{"formula": "AgVTeO6", "sg": "P-31c", "xc": "DFT-r2SCAN", "remark": "has imaginary modes; may be too low, without LO-TO splitting", "maximum phonon wavenumber [cm⁻¹]": 713}
{"formula": "cadmium cyanamide (CdCN2)", "sg": "#166", "xc": "DFT-r2SCAN", "maximum phonon wavenumber [cm⁻¹]": 2221, "highest zone-centre LO frequency [cm⁻¹]": 2218, "phonon band center [cm⁻¹]": 521, "Debye temperature from the first moment of the phonon density of states [K]": 999, "maximum phonon gap width Δω_max [cm⁻¹]": 655, "vibrational zero-point energy [meV atom⁻¹]": 96.9}
{"formula": "ordered SnTe0.75Se0.25", "sg": "#65", "xc": "r2SCAN+rVV10", "remark": "has imaginary modes; may be too low, without LO-TO splitting", "maximum phonon wavenumber [cm⁻¹]": 151}
{"formula": "Ba3Sc2O7", "sg": "#139", "xc": "DFT-r2SCAN", "remark": "has imaginary modes; may be too low, without LO-TO splitting", "maximum phonon wavenumber [cm⁻¹]": 661}
{"formula": "Sm4N2S3", "sg": "C2/m", "xc": "DFT-r2SCAN", "maximum phonon wavenumber [cm⁻¹]": 671, "highest zone-centre LO frequency [cm⁻¹]": 671, "phonon band center [cm⁻¹]": 233, "Debye temperature from the first moment of the phonon density of states [K]": 448, "maximum phonon gap width Δω_max [cm⁻¹]": 46, "vibrational zero-point energy [meV atom⁻¹]": 43.4}
{"formula": "BeZnGe2As4", "sg": "I-42m", "xc": "DFT-r2SCAN", "remark": "may be too low, without LO-TO splitting", "maximum phonon wavenumber [cm⁻¹]": 532}
{"formula": "Pr3Si2O8Cl", "sg": "#15", "xc": "DFT-r2SCAN", "maximum phonon wavenumber [cm⁻¹]": 1035, "highest zone-centre LO frequency [cm⁻¹]": 1035, "phonon band center [cm⁻¹]": 395, "Debye temperature from the first moment of the phonon density of states [K]": 757, "maximum phonon gap width Δω_max [cm⁻¹]": 242, "vibrational zero-point energy [meV atom⁻¹]": 73.4}
{"formula": "BaAs", "sg": "#189", "xc": "r2SCAN+rVV10", "maximum phonon wavenumber [cm⁻¹]": 248, "phonon band center [cm⁻¹]": 105, "Debye temperature from the first moment of the phonon density of states [K]": 202, "maximum phonon gap width Δω_max [cm⁻¹]": 38, "vibrational zero-point energy [meV atom⁻¹]": 19.6, "cv at 298 K [J/(g K)]": 0.229}
{"formula": "α-aluminium oxyhydroxide", "xc": "DFT-r2SCAN", "maximum phonon wavenumber [cm⁻¹]": 3281, "highest zone-centre LO frequency [cm⁻¹]": 3281, "phonon band center [cm⁻¹]": 797, "Debye temperature from the first moment of the phonon density of states [K]": 1529, "maximum phonon gap width Δω_max [cm⁻¹]": 1858, "vibrational zero-point energy [meV atom⁻¹]": 148.2}
{"formula": "MgNi4O8", "sg": "R-3m", "xc": "r2SCAN+U", "maximum phonon wavenumber [cm⁻¹]": 680, "highest zone-centre LO frequency [cm⁻¹]": 674, "phonon band center [cm⁻¹]": 445, "Debye temperature from the first moment of the phonon density of states [K]": 854, "maximum phonon gap width Δω_max [cm⁻¹]": 0, "vibrational zero-point energy [meV atom⁻¹]": 82.8}
{"formula": "Ti2InN", "sg": "P63/mmc", "xc": "DFT-r2SCAN", "maximum phonon wavenumber [cm⁻¹]": 580, "phonon band center [cm⁻¹]": 291, "Debye temperature from the first moment of the phonon density of states [K]": 558, "maximum phonon gap width Δω_max [cm⁻¹]": 163, "vibrational zero-point energy [meV atom⁻¹]": 54.1, "cv at 298 K [J/(g K)]": 0.368}
{"formula": "SmZnPO", "sg": "#166", "xc": "DFT-r2SCAN", "maximum phonon wavenumber [cm⁻¹]": 547, "highest zone-centre LO frequency [cm⁻¹]": 547, "phonon band center [cm⁻¹]": 236, "Debye temperature from the first moment of the phonon density of states [K]": 453, "maximum phonon gap width Δω_max [cm⁻¹]": 26, "vibrational zero-point energy [meV atom⁻¹]": 43.9}